Calculated properties

We ran r2SCAN ΔSCF on an In atom (neighbours O at 2.09, 2.12, 2.21 and 2.23 Å; H at 1.74 Å; nearest metal Zn at 3.28 Å; 1.74 Å from the defect) at interstitial H (charge -1; as H on metal; nearest metals In at 1.7 Å, Zn at 2.3 Å, Ga at 3.0 Å, In at 3.4 Å and In at 3.4 Å) in amorphous multicomponent oxide with In, Ga and Zn cations in a mole ratio of 2:1:1 (remark: not checked against measurements; a learned potential made the glass; usually not the lowest form at this charge; without the cell's charged background, about 0.2 eV higher per unit of positive charge) and found that its indium 3d core-level binding energy minus its mean value in the film without defects is -0.51 eV.
When rock-salt GaN co-doped with 8.33 at.% Mg and 8.33 at.% Si (cation basis) (zero pressure, one Ga40Mg4Si4N48 SQS) is calculated with PBEsol (remark: not checked against measurements), the lattice parameter a is 4.205 Å.
We ran HSE06 ΔSCF on r2SCAN geometries on the complex formed by an oxygen self-interstitial and oxygen-site sulfur (O_{i}–S_{O}) in α-quartz SiO2 (charge 0, atom: S with 1 O at 1.69 Å and 1 Si at 2.07 Å, part of the defect) (remark: such values missed their lab check, which had only other elements) and found that its S 2p core-level binding energy shift relative to substitutional S on the O site in charge state 0 is 1.28 eV.
We ran LAK on r2SCAN geometries on an In atom (bonded to 6 O; 3.47 Å from the defect) at an O vacancy (charge +2; the missing O was bonded to 2 In and 1 Zn; nearest metals Zn at 2.1 Å, In at 2.4 Å, In at 2.4 Å, Zn at 3.0 Å and In at 3.3 Å) in amorphous multicomponent oxide with In, Ga and Zn cations in a mole ratio of 5:1:6 (remark: such values missed their lab check, which had only other elements; a learned potential made the glass; includes a lasting rearrangement of the glass) and found that its ¹¹⁵In C_Q is -298 MHz.
When the band of the antisymmetric Si-H stretch of SiH3 bonded to Si (one mode per cell) at the reacting site after the step SiH4(g) → SiH3* + H* (at the two atoms of one dimer (bare Si and bare Si)) on clean Si0.5Ge0.5(001)-2×1 (2.5 nm² cell) is calculated with rev-vdW-DF2 (remark: the product may have lower forms), the harmonic frequency is 2143 cm-1.
We ran HSE06 on r2SCAN geometries on an O atom (bonded to 1 In, 1 Ga and 1 Zn at 1.86 to 2.09 Å) in low-density a-InGaZnO4 (ρ = 5.24 g/cm³) (pristine, quenched model 5) (remark: such values missed their lab check; a learned potential made the glass) and found that its C_Q (e²qQ/h) of ¹⁷O is 6.14 MHz.
We ran TASK on vacant O site near the boundary between non-crystalline HfO2 and non-crystalline InGaZnO4 (interface 2, depth 1.8 Å into a-HfO2, 3 hafnium neighbors) (remark: one site in one model; one charge is only metastable; the defect moves or rebonds away from this site; the carrier is trapped on other atoms nearby; not converged with the cell's size; a lower structure may be missing; the same calculation in HSE06 missed its lab check) and found that its (+2/0) charge transition level above the VBM of amorphous InGaZnO4 is 3.59 eV.
When the etch step *Hf + *NH2 + HF(g) + NH3(g) → *Hf-F + NH3(g) + NH3(g) (HF turning NH2 into NH3, with NH3 as the proton's relay) on aminated monoclinic HfO2(001), with 3.8 bridging NH2 and 3.8 bridging OH per nm² (1.06 nm² cell) is calculated with RPBE//r2SCAN+rVV10 (remark: not checked against measurements; the surface is metastable, as it has a lower form), the coadsorption energy of the two molecules before reaction (negative = bound) is -0.37 eV, the ΔEr from isolated reactants to desorbed products is -0.80 eV, the energy of the separated products relative to the separated reactants, at the most favourable site found is -1.26 eV and the ΔE_rxn (separated reactants → adsorbed products, before desorption) is -1.24 eV.